Computed values

Within PET-OMAD-S (machine-learned potential), the 4H-Ag (0001) surface (thickness t = 7.3 Å) is found to have a surface energy of 1.00 J/m2. In the lab, Ag (Fm-3m) shows a mean surface energy of 1.14 J/m² (crystal-vapour).
The (010) surface of TiNb2N3 in Cmcm (15.3 Å film) was studied in r2SCAN, where its surface energy equals 2.22 J/m2.
Within PBEsol, the rhombohedral ZnGaPS (11-20) surface in R3m, No. 160 (thickness t = 7.6 Å) is found to have a surface energy of 0.69 J/m2.
the rhombohedral Ti2C (11-20) surface in R-3m, No. 166 (thickness t = 7.6 Å) was studied in PBE+rVV10L (remark: doubtful: it includes the strain energy of another functional's geometry), where its surface energy equals 3.19 J/m2.
the trigonal CoNiAsSb (11-20) surface in P3m1, No. 156 (thickness t = 7.4 Å) was studied in SevenNet-l3i5 (machine-learned potential), where its surface energy equals 0.81 J/m2.
Within PBE, the rhombohedral ScNbC2 (11-20) surface in R-3m, No. 166 (thickness t = 8.0 Å) is found to have a surface energy of 2.95 J/m2.
the rhombohedral CoZnAsBr (11-20) surface in R3m, No. 160 (thickness t = 3.5 Å) was studied in PBEsol, where its surface energy equals 0.44 J/m2.
Within MACE-MPA-0 (machine-learned potential), the (10-10) surface of Zr2TiN3 in P-3m1 (5.5 Å film) is found to have a surface energy of 2.45 J/m2.
the monoclinic BaSb2 (0 1 0) surface in C2/m, No. 12 (thickness t = 7.7 Å) was studied in PBE, where its surface energy equals 0.31 J/m2.
the tetragonal LaIrSi3 (1 0 0) surface in I4mm, No. 107 (thickness t = 4.3 Å) was studied in vdW-DF2 (remark: doubtful: it includes the strain energy of another functional's geometry), where its surface energy equals 0.99 J/m2.
Within PET-OMat-S (machine-learned potential), the monoclinic CoCu (1 0 0) surface in C2/m, No. 12 (thickness t = 4.1 Å) is found to have a surface energy of 1.65 J/m2.
Within r2SCAN, the (11-20) surface of Ag2In in R3m (6.1 Å film) (remark: doubtful: it includes the strain energy of another functional's geometry) is found to have a surface energy of 0.68 J/m2.
the tetragonal Ta2Si (1 0 1) surface in I4/mcm, No. 140 (thickness t = 7.9 Å) was studied in PET-OMat-S (machine-learned potential), where its surface energy equals 2.52 J/m2.
the cubic LiH (1 1 0) surface in Fm-3m, No. 225 (thickness t = 14.2 Å) was studied in WC (remark: doubtful: it includes the strain energy of another functional's geometry), where its surface energy equals 0.80 J/m2.
Within PBEsol, the hexagonal MoPb2 (0001) surface in P6222, No. 180 (thickness t = 15.1 Å) is found to have a surface energy of 0.74 J/m2.
Within PBEsol, the (10-10) surface of CrMnTe2 in P-3m1 (7.1 Å film) is found to have a surface energy of 0.60 J/m2.
the monoclinic HfTiSi2 (0 1 0) surface in P21/m, No. 11 (thickness t = 3.7 Å) was studied in PBE (remark: doubtful: it includes the strain energy of another functional's geometry), where its surface energy equals 1.91 J/m2.
Within PBE, the (110) surface of YScN2 in P4/mmm (21.3 Å film) is found to have a surface energy of 0.90 J/m2.
Within WC, the orthorhombic Ga5AsSb4 (1 0 0) surface in Imm2, No. 44 (thickness t = 6.5 Å) (remark: doubtful: it includes the strain energy of another functional's geometry) is found to have a surface energy of 0.60 J/m2.
the rhombohedral Zr2BC (10-10) surface in R-3m, No. 166 (thickness t = 5.8 Å) was studied in AM05, where its surface energy equals 3.45 J/m2.
Within PBEsol, the tetragonal ScNi2Si2 (1 0 0) surface in I4/mmm, No. 139 (thickness t = 7.6 Å) (remark: doubtful: it includes the strain energy of another functional's geometry) is found to have a surface energy of 2.12 J/m2.
the monoclinic PbZnO2 (0 1 0) surface in P21/m, No. 11 (thickness t = 16.5 Å) was studied in optB86b-vdW+U (remark: doubtful: it includes the strain energy of another functional's geometry), where its surface energy equals 0.44 J/m2.
The (11-20) surface of MgCdSTe in P3m1 (4.3 Å film) was studied in PBEsol+D3(BJ) (remark: doubtful: it includes the strain energy of another functional's geometry), where its surface energy equals 0.53 J/m2.
The (10-11) surface of LaCu2 in P6/mmm (10.5 Å film) was studied in PBE+D3(BJ) (remark: doubtful: it includes the strain energy of another functional's geometry), where its surface energy equals 1.33 J/m2.